Crystal & Symmetry & Functional & F$_{vib}$(50 K) [meV per atom] & F$_{vib}$(100 K) [meV per atom] & F$_{vib}$(200 K) [meV per atom] & F$_{vib}$(298 K) [meV per atom] & F$_{vib}$(600 K) [meV per atom] & F$_{vib}$(1000 K) [meV per atom] \\
\hline
Ba$_2$O(SO$_4$) & C2/m & r2SCAN & 71 & 67 & 51 & 27 & -80 & -275 \\
Ba$_3$Mn$_2$ZrO$_9$ & P6$_3$/mmc & r²SCAN+U & 60 & 59 & 48 & 30 & -63 & -242 \\
ordered AgI$_{0.75}$Br$_{0.25}$ & I$\bar{4}$2m & r²SCAN+rVV10 & 10 & -3 & -44 & -97 & -304 & -640 \\
C$_{12}$H$_{12}$N$_2$O$_6$ & P$\bar{1}$ & r²SCAN+rVV10 & 204 & 203 & 197 & 188 & 140 & 41 \\
BaTi$_4$(PO$_4$)$_6$ & R$\bar{3}$ & r2SCAN & 92 & 91 & 83 & 70 & -2 & -150 \\
GePS & Pnna & r²SCAN+rVV10 & 45 & 42 & 28 & 4 & -108 & -315 \\
Ca$_3$CoRhO$_6$ & P$\bar{1}$ & r²SCAN+U & 58 & 56 & 47 & 29 & -64 & -244 \\
kesterite Cu$_2$ZnSiSe$_4$ & - & r2SCAN & 31 & 27 & 7 & -25 & -162 & -404 \\
PbBrF & P4/nmm & r2SCAN & 20 & 13 & -16 & -57 & -225 & -507 \\
AsTe & P$\bar{1}$ & r²SCAN+rVV10 & 20 & 12 & -19 & -60 & -232 & -519 \\
Al$_2$Se$_3$ & Cc & r2SCAN & 38 & 34 & 16 & -12 & -138 & -365 \\
Li2Si3O7 & Pbcm & r2SCAN & 98 & 98 & 92 & 81 & 17 & -118 \\